First-principles data

r2SCAN-D4//PBE0-D3(BJ) gives the gas-phase reaction ZrCp2Me2 + HF → ZrCp2MeF + CH4 (remark: not checked against measurements) an enthalpy change of the reaction at 298 K of -224.4 kJ mol⁻¹. DFT (r2SCAN) gives a Zn atom (bonded to 4 O at 1.89 to 2.07 Å) in amorphous In-Ga-Zn oxide (In:Ga:Zn = 1:3:2) (defect-free, quenched sample 7) (remark: such values missed their lab check; a learned potential made the glass) a ⁶⁷Zn quadrupole coupling C_Q (eQV_zz/h) of -18.3 MHz and a quadrupolar asymmetry of 0.54. ωB97M-V//ωB97X-D3(BJ) gives the gas-phase dissociation FeCpH(CO)2⁺ → FeH(CO)2⁺ + Cp (remark: not checked against measurements; a ground state's spin is unsure; a structure keeps a stray imaginary mode) a dissociation energy at 0 K of 3.88 eV. scalar-relativistic PBE0 predicts that the B + Tc system (two neutral atoms in free space) (lowest-energy state found, zero impact parameter, as a function of c.m. collision energy) (remark: not checked against measurements) has a r_min at 1000 eV of 0.3797 angstrom and a r_min at 3000 eV of 0.2383 angstrom. DFT (r2SCAN) gives Cr on Ga's site in zinc-blende GaAs (F-43m) (net spin 3 μB at charge 0 and 4 μB at charge -1) (remark: from an extrapolated curve; such barriers missed their lab check, and real ones can be far lower) a classical activation energy for electron capture at charge 0, from the CC diagram of 0.06 eV and a hole capture barrier Eb (classical, CCD, initial charge state q = -1) of 0.68 eV. r2SCAN+rVV10//rev-vdW-DF2 predicts that CH(ad) on Ir(111) precovered with the same species at an areal density of 5.8 nm⁻² (in-plane cell area 1.03 nm²) (remark: the same calculation in rev-vdW-DF2 missed its lab check on clean surfaces) has a formation energy with CH4(g) and H2(g) as reference states of 0.83 eV and a coverage-induced change in adsorption energy from the clean surface (positive if weaker) of 0.41 eV. ωB97M-V//ωB97X-D3(BJ) gives gaseous Si(NH3) (name: amminesilicon) a spin degeneracy of the electronic ground state of 3. r2SCAN ΔSCF on r2SCAN+rVV10 geometries gives a C atom (bonded to H, O and 2 C) of intact adsorbed iPrOH on hydroxylated (001) face of anatase-phase TiO2 bearing 4.7 terminal OH groups per square nanometer (surface coverage 0.78 nm⁻²) (remark: the real surface's full reconstruction is left out) a C 1s core-electron binding energy (CEBE) from the adsorbate-free substrate's vacuum level on a scale anchored to one measured line of 292.11 eV. PBEsol ΔSCF on HSE06 geometries gives a Si atom (bonded to 3 O at 1.65 to 1.74 Å and 1 Ti at 2.61 Å; bonded to the added Ti; 1.3 Å into the amorphous SiO2 from the interface) at Ti on Hf's site (charge -4; spin moment 2 μB; at the interface) in a stack of amorphous HfO2 on amorphous SiO2 (remark: atoms' shifts narrowly missed their lab check; one small model of the interface; the mean of any spin-split line; includes a wider rearrangement of the stack; atoms move off their sites; the frozen core made Si's shifts 12% too large in test molecules) a Si 2p chemical shift relative to the same atom in the absence of the defect of -2.27 eV. transition-state theory on optB88-vdW//r2SCAN+rVV10 gives the reaction [C4H10O3P]* + Mo(PhEt)2 → [C4H10O3P]Mo(PhEt)* + PhEt (Mo(PhEt)2 = bis(ethylbenzene)molybdenum) at a full inhibitor layer of butylphosphonic acid (bound by BuPO3H2 → PC4H10O3* + ½ H2; 5.9 per nm²) on clean molybdenum (110) surface (1.54 nm² supercell, gas pressure 10 Pa) (remark: not checked against measurements; a structure isn't fully relaxed; from a constrained structure, not a true saddle; with estimated vibrations) an Arrhenius activation energy for reaction from the adsorbed state (250 °C) of 7.07 eV, a base-10 logarithm of the unimolecular rate constant from the adsorbed state in s⁻¹ at 250 °C of -55.7 and a log10 of the reactive sticking probability at 250 °C of -68.5. HSE06 on r2SCAN geometries predicts that 3C-SiC (F-43m) with In on 6.25% of the C sites (3.0×10²¹ cm⁻³) (periodic array of neutral dopants, at the undoped r2SCAN lattice, no spin-orbit coupling) (remark: not checked against measurements; the conduction band edge is ill-defined) has a doping-induced shift of the lowest level of the split conduction band edge of -0.619 eV, a spectral weight of the lowest sublevel of the split CBM of 26 %, a dopant-induced shift of the second-lowest CBM sublevel of 0.334 eV and an unfolded spectral weight of the second-lowest component of the split conduction band minimum of 63 %. LAK on r2SCAN geometries predicts that an O atom (bonded to 2 Ga and 1 Zn at 1.88 to 2.09 Å) in amorphous InGaZnO4 generated with a cooling rate of 270 K/ps (no defects, quench #4) (remark: such values missed their lab check; a learned potential made the glass) has a ¹⁷O quadrupolar coupling constant C_Q of -3.69 MHz.